Calculated properties

Formula & Space group & Method & Result \\
\hline
SrMg$_2$Cu$_2$Sn$_2$ & R-3m, no. 166 & r²SCAN & compression modulus 44 GPa \\
KCuSbCl6 & P1 & r2SCAN+rVV10 & valence-band separation E$_{v1}$ − E$_{v2}$ within the VBM spin channel 0.03 eV \\
Ba$_4$BiSbN & I4mm, no. 107 & r2SCAN+rVV10 & size of the Sb NMR quadrupolar coupling C$_Q$ 58.9 MHz; max. NQR freq. (Sb) 17.7 MHz; EFG V$_{zz}$ (N) -0.64 ×10²¹ V/m²; nitrogen electric field gradient (EFG) asymmetry parameter 0.00; size of the N NMR quadrupolar coupling C$_Q$ 0.314 MHz; max. NQR freq. (N) 0.235 MHz \\
AuInS$_2$ & R-3m, no. 166 & HSE06 & theoretical band gap E$_g$ 1.8 eV \\
Tb$_7$MnI$_{12}$ & R-3, no. 148 & r2SCAN+rVV10 & valence-band separation E$_{v1}$ − E$_{v2}$ within the VBM spin channel 0.00 eV \\
BaSr$_2$In$_3$ & P4/mmm, no. 123 & r²SCAN & interband imaginary permittivity ε″ at 3 eV 4.7; interband imaginary permittivity ε″ at 5 eV 4.3 \\
Mg$_3$(TeO$_3$)$_2$Cl$_2$ & C2/m, no. 12 & r2SCAN+rVV10 & V/N 17 Å³ per atom \\
YScInAl & F-43m & r²SCAN & unscreened intraband plasma energy 3.45 eV; lowest-energy plasmon 13.27 eV; Q$_{LSP}$ (−ε′/ε″) at 633 nm 0.04; absorptance averaged over the solar spectrum in the opaque limit 42 %; luminous transmittance of a 10 nm thick film 19 %; interband ε$_2$ averaged over 800–2500 nm 28 \\